First-principles data

α-quartz silicon(IV) oxide in P3₂21, F-P pair (F_O–P_Si), charge 0, C1 symmetry, local vibrational mode: the highest of 3, mostly of atoms other than the defect's P and F, in a phonon gap | PBEsol at r2SCAN's lattice (remark: its lab check passed, but had no case like this) | harmonic frequency ω 938 1/cm
bare Si(100), with buckled dimers (p(2×2)), band of the antisymmetric N-C stretch of CH3 bonded to N (mixed with the skeletal bend at Si bonded to N and three Si; rock of CH3 bonded to N; one mode per cell) at the reacting site after the step SiMe3(NMe2) → SiMe3* + NMe2*, 1.2 nm² cell | r2SCAN+rVV10 (remark: the product may have lower forms) | harmonic frequency ω 1186 1/cm | harmonic wavenumber with deuterium substituted for hydrogen 1177 1/cm
β-Si3N4(0001) with 6.0 NH2 and 6.0 NH per nm², band of the rock of NH2 bonded to two Si (one mode per cell) at the reacting site after the step N-H* + MoCl5 → N-MoCl4* + HCl, 1.5 nm² cell | PBEsol (remark: such values missed their lab check in r2SCAN+rVV10; the product may have lower forms; less sure, as it couples to atoms that were held) | harmonic frequency ω 786 1/cm
m-hafnium(IV) oxide, C-Lu pair (C_O–Lu_Hf), charge +3, at a 3-fold site of O, C1 symmetry, local vibrational mode: the 3rd highest of 3, mostly of atoms other than the defect's C | r2SCAN (remark: its lab check passed, but had no case like this; the structure may be metastable in r2SCAN; may lie within the host's longitudinal optical band) | harmonic frequency ω 846 1/cm | harmonic vibrational wavenumber after ¹²C → ¹³C isotopic substitution of the defect's C 843 1/cm